First-principles data

V2MnSn2Si4 (vanadium manganese tin silicide) [C2, no. 5] by DFT-PBEsol → E_f -0.14 eV/atom
(11-20) ordered AlAs0.25Sb0.75 surface [P3m1, no. 156], t_film = 8.5 Å by DFT-PBEsol → ionization potential (IP) 5.13 eV
1T-SiTe2, rhenium-on-silicon substitution, 1 in every 9 substituted by OFR2 (remark: doubtful: it includes the strain energy of another functional's geometry) → substitutional energy 0.03 eV
intermetallic MnZnGa2 [P4/mmm, no. 123], magnesium-on-manganese substitution, 1 in every 8 substituted by HSEsol → electronic density of states near the Fermi level (within about 0.4 eV) 0.218 states/eV per atom, spin polarization ratio near the Fermi energy 6.14 %, net μ_spin per cell 4.142 μB, maximum spin magnetic moment on a single atom 4.073 μB
SrSc2S4 (strontium scandium sulfide) [Cmcm, no. 63] by MACE-MPA-0 (machine-learned potential) → E_f -1.98 eV/atom
wolframite-type GaTaO4, nickel-on-gallium substitution, 25% Ni doping by AM05 → net μ_spin per cell 1 μB, maximum spin magnetic moment on a single atom 0.724 μB
ordered Cs0.6Li0.4Br [Imm2, no. 44], neutral cesium vacancy (site 2 of 2), 30 atoms per supercell, pure elements as reference by r²SCAN+D4 → formation enthalpy 5.19 eV
intermetallic Ti6PtAu [Pm-3, no. 200], neutral gold vacancy, 32 atoms per supercell by DFT-PBEsol → electronic density of states near the Fermi level (within about 0.4 eV) 1.229 states/eV per atom